| Compound | Space group | Case | Method | Remark | Result |
|---|---|---|---|---|---|
| AgTmSi | P-62m, No. 189 | hole transport | DFT-HSE06 | - | Seebeck coefficient (1e+18 cm⁻³ doping, 600 K) -17 μV/K; Seebeck coefficient (1e+19 cm⁻³ doping, 600 K) -17 μV/K; Seebeck coefficient (1e+20 cm⁻³ doping, 600 K) -11 μV/K; Seebeck coefficient (1e+21 cm⁻³ doping, 600 K) 48 μV/K |
| brownmillerite-type In2Sr2O5 | - | hole transport | HSE06+SOC | - | maximum S²σ/τ at room temperature 7.5 ×10¹⁰ W/(m K² s); maximum S²σ/τ at 600 K 14 ×10¹⁰ W/(m K² s); maximum S²σ/τ at 900 K 20 ×10¹⁰ W/(m K² s) |
| alpha-ZnP2O6 | C2/c | holes | r2SCAN+SOC | - | Seebeck coefficient (1e+18 cm⁻³ doping, 300 K) 760 μV/K; Seebeck coefficient (1e+19 cm⁻³ doping, 300 K) 562 μV/K; Seebeck coefficient (1e+20 cm⁻³ doping, 300 K) 366 μV/K; Seebeck coefficient (1e+21 cm⁻³ doping, 300 K) 186 μV/K |
| SrP3 | C2/m, No. 12 | conduction-band electrons | HSE06+SOC | - | maximum S²σ/τ at room temperature 4.7 ×10¹⁰ W/(m K² s); maximum S²σ/τ at 600 K 18 ×10¹⁰ W/(m K² s); maximum S²σ/τ at 900 K 37 ×10¹⁰ W/(m K² s) |
| TiGe2 | P6222 | - | DFT-r2SCAN | - | average vibrational frequency of the titanium atoms 231 cm⁻¹; average vibrational frequency of the germanium atoms 156 cm⁻¹ |
| CuGe2P3 | Cc, No. 9 | hole transport | r2SCAN+SOC | The undoped crystal's own electrons and holes change the coefficient by 10 μV/K or more up to 10¹⁸ per cm³ at 300 K, up to 10¹⁹ at 600 K and up to 10²⁰ at 900 K, and the second set's often at heavier doping and lower temperature too. Those values, of which some even have their sign reversed, hang on the gap, and on giving electrons and holes the same relaxation time. r2SCAN usually makes a gap too narrow. HSE06 gives these bands a gap of 0.64 eV | (PF/τ)_max (300 K, abs(S) ≥ 100 μV/K) 8.4 ×10¹⁰ W/(m K² s) |
| PtMnTi2 | P4/mmm, No. 123 | - | PBEsol+SOC | - | ħΩ_p 4.2 eV; rms Fermi velocity √⟨v_F²⟩ 0.38 ×10⁶ m/s; logarithmic average phonon frequency ω_log 14 meV; root-mean-square phonon energy ħω_2 weighted by electron–phonon coupling 20 meV; λ⟨ω²⟩ 220 meV²; λ-weighted median phonon energy 10 meV |
| W2AlNiO8 | P1, No. 1 | - | r2SCAN+U and HSE06 | signs depend on the cell's orientation | piezoelectric modulus d31 0.4 pC/N; piezoelectric modulus d32 0.7 pC/N; piezoelectric modulus d33 0.2 pC/N; piezoelectric modulus d34 -8.7 pC/N; piezoelectric modulus d35 -0.3 pC/N; piezoelectric modulus d36 -0.7 pC/N |
| Ba2ZnSbN | P21/m | - | r2SCAN and r2SCAN+rVV10 | - | max. polar LO freq. 614 cm⁻¹ |
| KNdS2O8 | P-1, No. 2 | - | DFT-r2SCAN | - | average vibrational frequency of the potassium atoms 135 cm⁻¹; average vibrational frequency of the neodymium atoms 126 cm⁻¹; average vibrational frequency of the sulfur atoms 688 cm⁻¹; average vibrational frequency of the oxygen atoms 510 cm⁻¹ |
| γ-lead tetragermanate | - | - | DFT-r2SCAN | - | position of the strongest Raman peak 552 cm⁻¹; percent area of the most intense Raman band 20; scattering efficiency of the most intense Raman band 96 ×10⁻⁹ per cm per sr; total Raman scattering efficiency 480 ×10⁻⁹ per cm per sr; Tr(ε_∞)/3 3.69 |
| IrMnTiGe | F-43m, No. 216 | - | DFT-r2SCAN | - | specific heat at constant volume at 298 K 0.247 kJ/(kg K) |
| Ni3Zn2O8 | C2/m, No. 12 | - | r2SCAN+U+SOC | The undoped crystal's own electrons and holes change the coefficient by 10 μV/K or more up to 10¹⁹ per cm³ at 900 K, and the second set's often at heavier doping and lower temperature too. Those values hang on the gap, and on giving electrons and holes the same relaxation time. HSE06 gives these bands a gap of 2.32 eV | Seebeck coefficient S (undoped, DOS scattering, 600 K) -321 μV/K; Seebeck coefficient S (undoped, DOS scattering, 900 K) -132 μV/K |
| SnZr3O8 | P-43m, No. 215 | - | DFT-r2SCAN | - | specific heat at constant volume at 298 K 0.433 kJ/(kg K) |
| BiYSe3 | P2_1/m, No. 11 | 300 K | r2SCAN+rVV10 | - | median group velocity v_g of the heat carriers in the direction of maximum thermal conductivity 1.2 km/s; median lifetime of the phonons responsible for heat conduction along the easiest heat-flow direction 12 ps |
| AlCuTeSe | Cc, No. 9 | 600 K | DFT-r2SCAN | - | cubic anharmonicity of the forces at classical thermal amplitudes as a percentage of the harmonic term 28; percent of heat-carrying phonon scattering due to four-phonon processes 22; percentage contribution of tunneling to thermal conductivity 5 |